Calculated properties

With r2SCAN+rVV10, we obtain for a bilayer of GaSe-type Ga2SeTe (Se-Ga-Ga-Te from the bottom) sliding from AbbA BaaB to AbbA CbbC stacking (stacking listed bottom to top, anions in uppercase) (remark: not checked against measurements) a sliding energy barrier out of the AbbA CbbC stacking of 14.84 meV per unit cell.
With RPA+rSE@PBEsol//r2SCAN+rVV10, we obtain for MoF6 on an a-HfO2 slab with a surface density of 6.7 F per nm² (undissociated, 0.84 molecules/nm²) (remark: not checked against measurements; one small patch, and a learned potential made the glass; the surface is metastable, as it has a lower form; a bond of the surface opens) an adsorption energy (negative if bound) of -1.35 eV.
With hybrid DFT (HSE06), we obtain for the vacancy–Li complex (V_O–Li_Ga) in β-gallium sesquioxide in C2/m, No. 12 (charge -1, spin 1/2, on the O site with 3 Ga at a mean 1.91 Å and the Ga site with 6 O at a mean 2.00 Å, about C1 symmetry, nucleus: Li with 5 O at 1.93 to 2.25 Å, part of the defect, 3.45 Å from the atom with the most spin) (remark: this charge is never the stable one) a smallest-magnitude principal value of the ⁷Li hyperfine tensor of -0.60 MHz, a ⁷Li A-tensor eigenvalue with the second-largest absolute value of -0.69 MHz and a ⁷Li principal hyperfine coupling constant of largest magnitude of 2.67 MHz.
With PBEsol ΔSCF on HSE06 geometries, we obtain for a Si atom (bonded to 4 O at 1.61 to 1.67 Å; 3.8 Å from the defect's centre; 0.8 Å into the amorphous SiO2 from the interface) at interstitial O (charge +2; 1.8 Å into the amorphous HfO2 from the interface) in a stack of amorphous HfO2 on amorphous SiO2 (remark: atoms' shifts narrowly missed their lab check; one small model of the interface; includes a wider rearrangement of the stack; atoms move off their sites; the frozen core made Si's shifts 12% too large in test molecules) a Si 2p CLS vs. the same atom with the defect absent of 0.59 eV, an initial-state part of the defect-induced Si 2p BE shift (same atom, with vs. without the defect) of 0.58 eV and a core-hole screening contribution to the Si 2p shift with respect to the same atom in the absence of the defect of 0.01 eV.
With r2SCAN + one-dimensional multiphonon theory with HSE06 coupling, we obtain for the Li–C complex (Li_i–C_O) in α-quartz silicon(IV) oxide (spin magnetic moments of 2 and 1 μB in charge states +1 and 0, respectively, metastable in charge state 0) (remark: the pair isn't bound at some charges; such values missed their lab check badly, and real capture can be far faster) a σ_p(T = 300 K) for direct multiphonon capture of a hole at a defect of charge 0 of 4.2e-18 cm².
Calculations on gaseous BEt2 (name: diethylboron) with binary-encounter-Bethe (BEB) theory on G0W0 levels//ωB97X-D3(BJ) (remark: not checked against measurements) yield an electron-impact TICS at 50 eV of 14.0 Å², an electron-impact TICS at 70 eV of 14.6 Å², an electron-impact TICS at 100 eV of 14.0 Å², an electron-impact TICS at 200 eV of 10.9 Å², an electron-impact TICS at 500 eV of 6.26 Å² and an electron-impact TICS at 1000 eV of 3.77 Å².
With RPBE on rescaled PBEsol geometries, we obtain for the [-12-10]-oriented step edge on the (10-10) face of cobalt metal (Co) in P63/mmc, No. 194 (monolayer-high step on the unreconstructed (20-21) vicinal surface, 7.9 Å wide terraces with closely spaced top two planes, PBEsol minimum-energy edge termination with 8-fold coordinated Co as its least coordinated atom) (remark: such dipoles came out smaller than the few measured ones) a step dipole moment per repeat unit (positive when it reduces the work function) of -0.016 D.
Calculations on erbium-doped HfO2 in the polar Pca2_1 phase, Er on 6.25% of cation sites with compensating V_O on 1.56% of O sites ((001) film, +2% biaxial strain, one Hf30Er2O63 SQS) with r2SCAN+rVV10 yield a mean anion polar displacement (fluorite reference) of 0.253 Å.
With r2SCAN+rVV10, we obtain for initially clean Rh(111) after adsorption of 4.0 Cl atoms per nm² (0.75 nm² surface cell) (remark: from a provisional projection; r2SCAN+rVV10's magnetism here may be an artefact) a mean chlorine–rhodium ICOHP for added chlorine bound to 3 rhodium atoms in a face-centered cubic hollow site of -1.82 eV and an avg. Cl-Rh ICOBI bond order (fcc hollow, added Cl bonded to 3 Rh) of 0.26.
With LAK on r2SCAN geometries, we obtain for a Zn atom (bonded to 5 O; to 4 O without the defect; 2.66 Å from the defect) at interstitial H (charge -1; as a hydroxyl; nearest metals Zn at 2.5 Å, Ga at 2.6 Å, Ga at 2.6 Å, Zn at 2.7 Å and Zn at 2.9 Å) in amorphous Ga-Zn oxide (Ga:Zn = 1:1) (remark: such values missed their lab check; a learned potential made the glass; metals trap two of the electrons) a ⁶⁷Zn quadrupolar coupling constant C_Q of 20.3 MHz.
With rev-vdW-DF2//r2SCAN+rVV10, we obtain for the etch reaction 1/2 Cr2O3(s) + 3 HCOOH(g) → Cr(HCOO)3(g) + 1.5 H2O(g) of Cr2O3 bulk in R-3c (remark: only r2SCAN+rVV10 has a lab check's verdict; the last uptake includes an O atom's return to its site) an overall reaction energy, normalized per atom removed of 0.79 eV.
Calculations on a surface Ti atom (bonded to 5 O, and to N of the adsorbate; 0.7 Å below the adsorbate-free surface's top heavy atom) beside intact adsorbed NH3 on bare anatase TiO2(101) (coverage 0.86 per nm²) with PBEsol ΔSCF on r2SCAN+rVV10 geometries (remark: less sure for a transition metal in a compound) yield a Ti 2p3/2 BE shift from the substrate signal of 0.03 eV.
With DFT (PBEsol), we obtain for ZrO2, polar orthorhombic Pca21 structure, O sublattice 1.56% vacant with no charge compensation ((001) film strained -2% biaxially, Zr32O63 model cell, uniform switching in which each polar layer turns spacer and each spacer turns polar) (remark: not checked against measurements) an energy barrier to polarisation reversal, ΔE_b of 41.4 meV per formula unit, a total energy change on polarization reversal with the dopant configuration frozen of 5.0 meV per formula unit and a spontaneous polarisation along c, taken as half the switched charge of 61.5 μC cm⁻².
With DFT (r2SCAN), we obtain for a hydroxyl's H at interstitial H (charge -1; with two electrons trapped on metals) in non-crystalline In–Ga–Zn oxide with [In]:[Ga]:[Zn] = 3:1:2 (remark: such values missed their lab check, which had only other elements; a learned potential made the glass; most sites may ionize in a larger cell; some sites aren't minima in HSE06; some sites include a lasting rearrangement of the glass; most sites are probably less stable than at charge +1) a size of the quadrupole coupling C_Q of ²H (mean over the 3 sites where its O is bonded to 1 In, 1 Ga and 1 Zn) of 0.236 MHz and a site-averaged ²H NMR quadrupolar coupling magnitude C_Q (3 sites whose oxygen is bonded to 1 indium and 2 zinc neighbours) of 0.251 MHz.
Calculations on a Cu dopant on a Si site (Cu_Si) in beta-carborundum (1 × 10^20 defects per cm^3, each with charge -1 and 2 unpaired electrons, no phonon scattering by free carriers) with PBEsol (partly with r2SCAN force constants) + T-matrix and Boltzmann transport (remark: the same calculation in r2SCAN missed its lab check on dopants that give free carriers; the defect's scattering is probably a little low; leaves out scattering by the defect's spin or reorientation; rough, as its electronic state depends on the k-points; sensitive to a small gap between the defect's levels) yield a mean phonon scattering rate at 2 THz due solely to defect-induced IFC changes of 64 ns⁻¹, a mean phonon scattering rate at 3 THz due solely to defect-induced IFC changes of 1100 ns⁻¹, a mean phonon scattering rate at 4 THz due solely to defect-induced IFC changes of 320 ns⁻¹, a mean phonon scattering rate at 6 THz due solely to defect-induced IFC changes of 140 ns⁻¹, a mean phonon scattering rate at 8 THz due solely to defect-induced IFC changes of 160 ns⁻¹ and a mean phonon scattering rate at 12 THz due solely to defect-induced IFC changes of 110 ns⁻¹.
Calculations on CH2C(O)CHCC* on Al-terminated NiAl(100) with r2SCAN+rVV10//rev-vdW-DF2 (remark: the same calculation in rev-vdW-DF2 missed its lab check) yield an E_form (ref. CH4(g), H2O(g), H2(g)) of 4.72 eV.
Calculations on Fe impurity in divanadium nitride (V2N) in P-31m, No. 162 (chemical-potential range limited by precipitation of the pure elements or by vacancies forming spontaneously, without other compounds as competing phases) with DFT (r2SCAN) (remark: this method missed its lab check) yield an activation energy for V-vacancy-mediated diffusion at equilibrium under V-rich conditions, referenced to the most stable site of 5.05 eV and an activation energy for V-vacancy-mediated diffusion at equilibrium under N-rich conditions, referenced to the most stable site of 3.41 eV.
Calculations on Ge dangling-bond defect of the Ge_2O≡Ge type near the interface of GeO2 on Ge(001) (0.9 Å into the Ge from interface 1, total charge 0, reaction: Ge• + HF → Ge-F + H) with DFT (r2SCAN) (remark: one path at one site in one model; a route with other bond changes is lower; an end point may not be fully relaxed; more than one step, with one saddle converged; not checked against measurements) yield an energy of the transition state with respect to the neutral dangling bond plus free HF of 1.39 eV.
Calculations on the P–Hf complex (P_Si–Hf_Si) in β-trisilicon tetranitride (charge 0, spin 1/2, about C1 symmetry, nucleus: N with 1 P at 1.57 Å, 1 Si at 1.72 Å and 1 Hf at 2.04 Å, 2.04 Å from the atom with the most spin) with DD-PBE0 on HSE06 geometries (remark: this charge is never the stable one) yield an isotropic part of the nitrogen-14 hyperfine tensor of 21.4 MHz, a ¹⁴N dipolar HFCC A_dip (A∥ = A_iso + 2A_dip) of 0.81 MHz, a ¹⁴N NQCC of 2.50 MHz and a spin-up minus spin-down electron count in the atom's Voronoi cell of 0.055 electrons.
With r2SCAN+rVV10, we obtain for a single In adatom at a close-packed step of Pt(100) (remark: this method missed its lab check on barriers; the program warned about an electronic state) an upper-terrace diffusion barrier (hopping) of 0.619 eV, a diffusion barrier for hopping along the lower step edge of 0.420 eV, a step-descent barrier by hopping, from the upper step edge of 0.700 eV, an E_ES (hopping), descent saddle relative to terrace saddle of 0.204 eV, an activation energy for step descent via the exchange mechanism, starting at the upper edge of 0.891 eV and a saddle-point energy for step descent by exchange relative to the terrace-diffusion saddle point of 0.395 eV.
With DFT (r2SCAN), we obtain for a single Br atom inserted into amorphous WN (mean of per-cell values, equilibrium occupation probability of 0.5 for the minimum-energy site, ideal gaseous Br2) (remark: not checked against measurements; a site's energy may be too low, if the glass itself settled; a most stable site has a host atom moved to another place, and a lower one may have been missed; the glass itself settled at a site, which makes this unsure; a learned potential made the glass) a lg(p_gas/bar) at 25 °C of 25.9, a lg(p_gas/bar) at 100 °C of 22.6 and a lg(p_gas/bar) at 400 °C of 16.7.
Calculations on a W atom (bonded to 1 F at 2.22 Å and 5 Se at 2.49 to 2.53 Å; bonded to the added F; 3.1 Å into the monolayer WSe2 from the other interface) at a Se vacancy with added 2 F (charge 0; 1.3 Å into the monolayer WSe2 from the interface) in a stack of a-HfO2/1L-WSe2 heterostructure with HSE06 ΔSCF on HSE06+D3(BJ) geometries (remark: atoms' shifts narrowly missed their lab check; one small model of the interface) yield a W 4f CLS referenced to the mean line inside the monolayer WSe2 without the defect of 0.60 eV.
Calculations on an extra Si atom in amorphous W39Si23N38 (relaxed from the largest voids, mean over sites) with DFT (r2SCAN) (remark: this method missed its lab check; a learned potential made the glass; the glass settled further at some sites; single hops understate the barrier to diffusion) yield a single-hop diffusion barrier, easiest hop of 1.61 eV and an E_sol at the saddle point of the easiest hop, referenced to bulk Si of 1.37 eV.
With PBEsol ΔSCF on r2SCAN+rVV10 geometries, we obtain for a C atom (in C3H10AlN2O; bonded to H, O and 2 C) of the adsorbed product of the step N-AlMe(OiPr)* + N2H4 → N-Al(OiPr)(NHNH2)* + CH4 (earlier: AlMe2(OiPr) monomer binds at N-H and loses Me as CH4) on AlN(10-10) with one NH2 on each surface Al atom and one H on each surface N atom (coverage 1.08 × 10¹⁴ cm⁻²) (remark: its lab check passed, but had no case like this; the product may have lower forms) a C 1s BE (vs. E_vac of the adsorbate-free surface, one-point calibration to experiment) of 290.88 eV.
Calculations on Cd-doped wurtzite ZnS with Cd on 33.3% of cation sites (zero pressure, one Zn32Cd16S48 SQS) with hybrid DFT (HSE06) (remark: not checked against measurements) yield a c-axis longitudinal speed of sound under open-circuit conditions of 5.33 km/s.
With rev-vdW-DF2, we obtain for the transition state of carbon in-diffusion at the (10-11) surface of ruthenium (1.5 × 10¹⁴ C atoms/cm², between the preferred subsurface site in the top 2.15 Å and the preferred site 2.15–4.3 Å deep) a maximal displacement magnitude among host atoms of 0.50 Å and a host deformation energy of 1.93 eV.
Calculations on the reaction Ni(EtCp)2(g) → Ni(s) + 2 cyclo[C(CHCH3)CHCHCHCH](g) + H2(g) with rev-vdW-DF2 (remark: this method missed its lab check, putting depositions too far uphill) yield a ΔE_el for the reaction of 1.43 eV, a free energy change of the reaction at 200 °C, 1 bar of each gas of -0.26 eV, a free energy change of the reaction at 300 °C, 1 bar of each gas of -0.55 eV and a free energy change of the reaction at 400 °C, 1 bar of each gas of -0.84 eV.
Calculations on the reaction H* → H(g) (desorption of a radical) at a surface In atom on otherwise clean InSb(110) (a neighbouring Sb bears nothing, 1.80 nm² cell) with HSE06-D3(BJ)//r2SCAN+rVV10 (remark: not checked against measurements) yield a ΔE_des of 1.43 eV.
With PBE0-D3(BJ)//ωB97X-D3(BJ), we obtain for the gas-phase dissociative ionization e⁻ + YCl2(OtBu) → YCl2⁺ + OtBu + 2 e⁻ (remark: not checked against measurements) a thermochemical threshold E_th(0 K) of 11.55 eV.
With rev-vdW-DF2, we obtain for the band of the Ga-O stretch of O bonded to Ga and Si (mixed with the Si-O stretch of O bonded to Ga and Si; one mode per cell) at the reacting site after the step O-H* + SiH3(NiPr2) → O-SiH3* + HNiPr2 on amorphous InGaZnO4 surface with 6.9 OH groups per nm² (cell area 1.2 nm²) (remark: one small patch, and a learned potential made the glass; the product may have lower forms) an average interatomic distance in the bonds that stretch of 1.806 Å.
Calculations on the reactant complex of the gas-phase reaction MoH2Cp2 + Si(NH2)(OSiH3)3 → MoH(NH2)Cp2 + SiH(OSiH3)3 (singlet; second reactant: a molecular model of an amino group on oxide; surface modeled: silicon oxynitride) with PBE0-D3(BJ)//ωB97X-D3(BJ) (remark: not checked against measurements) yield a relative enthalpy ΔH at 298 K (isolated reactants taken as zero) of -40.0 kJ/mol.
Calculations on interstitial Cl in amorphous In-Ga-Zn oxide (In:Ga:Zn = 1:4:1) (at a site where it rests at charge -1 as a chloride ion, with Cl bonded to Zn at 2.43 Å, In at 2.83 Å, In at 3.00 Å, Fermi level at the conduction band minimum, against ½Cl2) with DD-PBE0 (remark: a learned potential made the glass; not checked against measurements; one site in one model) yield a formation energy in charge state -1 of -1.14 eV.